Simulation summary

| Formula | Space group | Method | Result |
|---|---|---|---|
| TaCaSr₂O₆ | C2/m, no. 12 | r2SCAN meta-GGA | states at the Fermi level 0.61 per eV per atom |
| Zn₃Pt₂La₂ | C2/m, no. 12 | r2SCAN meta-GGA | electrons per atom (filled shells, La 5d) 2.5; band centre from the Fermi level (filled shells, La 5d) -2.58 eV; electrons per atom (filled shells, La 4f) 0.2; band centre from the Fermi level (filled shells, La 4f) -2.12 eV; electrons per atom (filled shells, Pt 5d) 9.1; band centre from the Fermi level (filled shells, Pt 5d) -3.57 eV |
| Pd5Se | C2/m | r2SCAN meta-GGA | field gradient Vzz (Se) -4.79 ×10²¹ V/m²; field gradient's asymmetry (Se) 0.17 |
| BeHgTe₂ | Cm, no. 8 | r2SCAN + spin-orbit coupling | r2SCAN gap with the coupling 0.98 eV |
| GaAg₂GeS₄ | I4̄, no. 82 | r2SCAN meta-GGA | band centre from the Fermi level (filled shells, Ge 4s) -8.56 eV; electrons per atom (filled shells, Ge 4p) 1.9; electrons per atom (filled shells, S 3p) 4.7; band centre from the Fermi level (filled shells, S 3p) -4.27 eV |
| Mn₂Ag₅F₁₂ | C2/m, no. 12 | r2SCAN+U | nearest neighbours (Mn–F) 1.82 Å; nearest neighbours (Ag–F) 2.14 Å |
| In₃Ti₂Zr₄C₃ | C2/c, no. 15 | r2SCAN meta-GGA | mean Bader charge (Zr) 1.60 e; mean Bader charge (Ti) 1.47 e; mean Bader charge (In) -0.91 e; mean Bader charge (C) -2.20 e |
| Zn₂LaCa₂ | P4/mbm, no. 127 | r2SCAN meta-GGA | unscreened plasma energy of free electrons 3.27 eV; least unscreened plasma energy over polarisations 2.82 eV; lowest plasmon 10.84 eV; plasmonic quality −ε1/ε2 at 633 nm 0.60; sunlight absorbed by an opaque piece 39 %; daylight through a 10 nm film 34 % |
| alpha-BP₃N₆ | - | r2SCAN meta-GGA | elastic constant (C46) 46.1 GPa |
| GdLaCs₂O₄ | P3̄m1, no. 164 | r2SCAN shifted to the HSE06 gap | refractive index at 589 nm (across c) 1.99; refractive index at 589 nm (along c) 1.94 |
| Th₅CeN₆ | C2/m, no. 12 | HSE06 hybrid DFT | sizes of the largest moments within atomic spheres (Ce) 0.89 μB |
| Ba₂Sb | Pnma, no. 62 | r2SCAN+rVV10 | formation energy -1.10 eV/atom |
| Fe₃Nb₇B₈ | P6/mmm, no. 191 | r2SCAN meta-GGA | mean Bader basin volume (Nb) 12.2 Å³; mean Bader basin volume (Fe) 11.9 Å³; mean Bader basin volume (B) 9.7 Å³ |
| PdAg₂Rb₃F₉ | P3̄m1, no. 164 | r2SCAN meta-GGA | calculated band gap 0.00 eV |
| MoTa₅ | P4/mmm, no. 123 | r2SCAN meta-GGA | calculated band gap with spin-orbit coupling 0.00 eV |
| Na₄SbO₅ | I4, no. 79 | r2SCAN meta-GGA | electron density of states mass 1.9 m_e; effective density of conduction states at 300 K 6.8e+19 per cm³; distance to the next conduction band of its spin 3.11 eV; distance to the conduction bottom of the other spin 2.98 eV; hole mass 3.9 m_e; hole density of states mass 4.0 m_e |
| Cu₂RhLa₈ | C2/m, no. 12 | r2SCAN meta-GGA | width of hyperbolic range 0.00 eV; mean interband ε2 from 800 to 2500 nm 52 |
| Zn₄KAs₂P | P4/mmm, no. 123 | r2SCAN meta-GGA | energy above hull 10 meV/atom; cohesive energy 2.38 eV/atom; density 4.75 g/cm³ |
| Ba2AgGe | P21/m | r2SCAN meta-GGA | electrons per atom (filled shells, Ge 4p) 4.0; band centre from the Fermi level (filled shells, Ge 4p) -1.33 eV |
| Re2SCl8 | C2/m | r2SCAN+rVV10 | magnetic moment 0.00 μB/atom |
| Zn₈AuY₃ | R3m, no. 160 | r2SCAN meta-GGA | width of hyperbolic range 0.00 eV; mean interband ε2 from 800 to 2500 nm 57 |
| Li3BiBr6 | C2 | r2SCAN+rVV10 | electron density of states mass 1.7 m_e; effective density of conduction states at 300 K 5.4e+19 per cm³; distance to the next conduction band 0.27 eV; hole mass 1.5 m_e; hole density of states mass 3.4 m_e; effective density of valence states at 300 K 1.6e+20 per cm³ |
| Bi₃Ca₅O | I4/mcm, no. 140 | r2SCAN+rVV10 | reflectance (450 nm) 41 %; reflectance (550 nm) 30 %; reflectance (633 nm) 32 %; reflectance (650 nm) 32 % |
| Ga₂Cu₂Sr | P4/nmm, no. 129 | r2SCAN meta-GGA | volume 18.8 Å³/atom |